Calculated properties

Formula & Symmetry & Method & Result & observed \\
\hline
CsBi4F13 & I-4 & r2SCAN shifted to the HSE06 gap & index of refraction at 589 nm for light polarized perpendicular to the c-axis 1.76; refractive index n in the crystallographic c direction at λ = 589 nm 1.75 & - \\
Rb2CuI2Cl2 & Cmce & r2SCAN+rVV10 shifted to the HSE06 gap & real part of the refractive index for E ∥ a at 589 nm 2.39; RI at 589 nm (along b) 1.93; refractive index n in the crystallographic c direction at λ = 589 nm 1.97 & - \\
Br2ClMo & Pmmn, no. 59 & r2SCAN+U+rVV10 shifted to the HSE06 gap & real part of the refractive index for E ∥ a at 589 nm 2.40; RI at 589 nm (along b) 2.14; refractive index n in the crystallographic c direction at λ = 589 nm 2.20 & - \\
LaO12P2STa & Cc, no. 9 & r2SCAN shifted to the HSE06 gap & RI at 589 nm (along b) 1.68; principal index of refraction at λ = 589 nm with vibration direction 11° from c 1.68; n (λ = 589 nm, E at 48° to a) 1.70 & - \\
Na5CuO2(OH)2 & Pnma & r2SCAN shifted to the HSE06 gap & real part of the refractive index for E ∥ a at 589 nm 1.67; RI at 589 nm (along b) 1.68; refractive index n in the crystallographic c direction at λ = 589 nm 1.67 & - \\
Tl3AcU2Te6 & C2/m & r2SCAN+rVV10 shifted to the HSE06 gap & RI at 589 nm (along b) 2.62; real part of the refractive index for E ∥ a at 589 nm 2.67; RI (λ = 589 nm, ⊥ ab plane) 3.16 & - \\
AtCl2Gd & C2/m, no. 12 & r2SCAN+rVV10 shifted to the HSE06 gap & principal index of refraction at λ = 589 nm with vibration direction 38° from c 1.84; n (λ = 589 nm, E at 48° to a) 1.97; RI at 589 nm (along b) 1.97 & - \\
CaCeK2Se4 & P2/m, no. 10 & r2SCAN+rVV10 shifted to the HSE06 gap & principal index of refraction at λ = 589 nm with vibration direction 34° from c 2.34; RI at 589 nm (along b) 2.78; n (λ = 589 nm, E at 16° to a) 2.80 & - \\
dolerophanite (Cu2O5S) & - & r2SCAN shifted to the HSE06 gap & refractive index n in the crystallographic c direction at λ = 589 nm 1.84; RI at 589 nm (along b) 1.95; refractive index n at 589 nm for polarisation normal to (100) 1.98 & refractive index 1.82 (dolerophanite, at 589 nm, middle principal value) \\
SrNi2(PO4)2·2H2O & C2/m, no. 12 & r2SCAN+U shifted to the HSE06 gap & RI at 589 nm (along b) 1.69; n (λ = 589 nm, E at 18° to a) 1.70; principal index of refraction at λ = 589 nm with vibration direction 43° from c 1.73 & - \\
O11Sr4Zr4 & P1, no. 1 & r2SCAN shifted to the HSE06 gap & n (λ = 589 nm, E at 40° to a) 1.62; principal index of refraction at λ = 589 nm with vibration direction 9° from c 1.98; 589 nm refractive index along an indicatrix axis inclined at 41° to b 2.31 & - \\
F3Fr2Li & C2/m, no. 12 & r2SCAN shifted to the HSE06 gap & refractive index at 589 nm for light polarized nearly perpendicular to the ab plane 1.57; RI at 589 nm (along b) 1.58; n (λ = 589 nm, E at 4° to a) 1.58 & - \\